{"formula": "NbZrP", "sg": "Pnma", "xc": "DFT (r2SCAN)", "plasma frequency along the a axis [eV]": 3.4, "Drude plasma frequency along b [eV]": 3.0, "Drude plasma energy ħω_p in the c direction [eV]": 3.4}
{"formula": "Ca2InN", "sg": "Cmcm", "xc": "DFT (r2SCAN)", "unscreened plasma energy ħω_pl [eV]": 2.8, "r.m.s. band velocity at the Fermi level [×10⁶ m/s]": 0.48, "electronic density of states N(E_F) for both spin directions [per eV per atom]": 0.30, "dimensionless electron–phonon coupling (EPC) strength λ": 0.86, "transport e-ph coupling strength (λ_tr)": 0.81, "median phonon energy weighted by α_tr²F(ω)/ω [meV]": 4.8}
{"formula": "B2 ZnAu", "xc": "DFT (r2SCAN)", "unscreened plasma energy ħω_pl [eV]": 9.7, "r.m.s. band velocity at the Fermi level [×10⁶ m/s]": 1.57, "electronic density of states N(E_F) for both spin directions [per eV per atom]": 0.23, "dimensionless electron–phonon coupling (EPC) strength λ": 0.74, "transport e-ph coupling strength (λ_tr)": 0.92, "median phonon energy weighted by α_tr²F(ω)/ω [meV]": 4.1}
{"formula": "ThP", "sg": "Fm-3m", "xc": "PBEsol with spin–orbit coupling", "unscreened plasma energy ħω_pl [eV]": 5.6, "r.m.s. band velocity at the Fermi level [×10⁶ m/s]": 0.65, "ω_log [meV]": 16, "root-mean-square phonon energy ħω_2 weighted by electron–phonon coupling [meV]": 22, "product λ⟨ω²⟩ of electron-phonon coupling strength and mean-square phonon energy [meV²]": 150, "phonon energy at which the cumulative electron-phonon coupling λ(ω) reaches half its total [meV]": 13}
{"formula": "SnNi₂Sc₂", "sg": "P4/mbm", "xc": "DFT (r2SCAN)", "unscreened plasma energy ħω_pl [eV]": 4.4, "r.m.s. band velocity at the Fermi level [×10⁶ m/s]": 0.41, "electronic density of states N(E_F) for both spin directions [per eV per atom]": 0.72, "dimensionless electron–phonon coupling (EPC) strength λ": 0.44, "transport e-ph coupling strength (λ_tr)": 0.47, "median phonon energy weighted by α_tr²F(ω)/ω [meV]": 16}
{"formula": "Sc₃P₂Te", "sg": "P6₃/mmc", "xc": "DFT (r2SCAN)", "plasma frequency along the a axis [eV]": 3.7, "Drude plasma energy ħω_p in the c direction [eV]": 0.46}
{"formula": "CoV₃Hf₂", "sg": "R3̄m", "xc": "PBEsol with spin–orbit coupling", "unscreened plasma energy ħω_pl [eV]": 2.7, "r.m.s. band velocity at the Fermi level [×10⁶ m/s]": 0.26, "electronic density of states N(E_F) for both spin directions [per eV per atom]": 0.64, "dimensionless electron–phonon coupling (EPC) strength λ": 0.28, "transport e-ph coupling strength (λ_tr)": 0.28, "median phonon energy weighted by α_tr²F(ω)/ω [meV]": 19}
{"formula": "Er3Ni6Al2", "sg": "Im-3m", "xc": "DFT (r2SCAN)", "unscreened plasma energy ħω_pl [eV]": 2.3, "r.m.s. band velocity at the Fermi level [×10⁶ m/s]": 0.25, "ω_log [meV]": 18, "root-mean-square phonon energy ħω_2 weighted by electron–phonon coupling [meV]": 21, "product λ⟨ω²⟩ of electron-phonon coupling strength and mean-square phonon energy [meV²]": 140, "phonon energy at which the cumulative electron-phonon coupling λ(ω) reaches half its total [meV]": 18}
{"formula": "YIr2Si2", "sg": "I4/mmm", "xc": "PBEsol with spin–orbit coupling", "unscreened plasma energy ħω_pl [eV]": 4.3, "r.m.s. band velocity at the Fermi level [×10⁶ m/s]": 0.52, "ω_log [meV]": 20, "root-mean-square phonon energy ħω_2 weighted by electron–phonon coupling [meV]": 29, "product λ⟨ω²⟩ of electron-phonon coupling strength and mean-square phonon energy [meV²]": 270, "phonon energy at which the cumulative electron-phonon coupling λ(ω) reaches half its total [meV]": 17}
{"formula": "NiAs-type PtSb", "sg": "P63/mmc", "xc": "DFT (r2SCAN)", "unscreened plasma energy ħω_pl [eV]": 6.5, "r.m.s. band velocity at the Fermi level [×10⁶ m/s]": 0.86, "electronic density of states N(E_F) for both spin directions [per eV per atom]": 0.46, "dimensionless electron–phonon coupling (EPC) strength λ": 0.66, "transport e-ph coupling strength (λ_tr)": 0.68, "median phonon energy weighted by α_tr²F(ω)/ω [meV]": 7.2}
{"formula": "ScNiSi", "sg": "Pnma", "xc": "DFT (r2SCAN)", "unscreened plasma energy ħω_pl [eV]": 3.4, "r.m.s. band velocity at the Fermi level [×10⁶ m/s]": 0.39, "electronic density of states N(E_F) for both spin directions [per eV per atom]": 0.43, "dimensionless electron–phonon coupling (EPC) strength λ": 0.36, "transport e-ph coupling strength (λ_tr)": 0.38, "median phonon energy weighted by α_tr²F(ω)/ω [meV]": 20}
{"formula": "NiV₃Hf₂", "sg": "R3̄m", "xc": "DFT (r2SCAN)", "unscreened plasma energy ħω_pl [eV]": 3.3, "r.m.s. band velocity at the Fermi level [×10⁶ m/s]": 0.26, "ω_log [meV]": 17, "root-mean-square phonon energy ħω_2 weighted by electron–phonon coupling [meV]": 21, "product λ⟨ω²⟩ of electron-phonon coupling strength and mean-square phonon energy [meV²]": 300, "phonon energy at which the cumulative electron-phonon coupling λ(ω) reaches half its total [meV]": 20}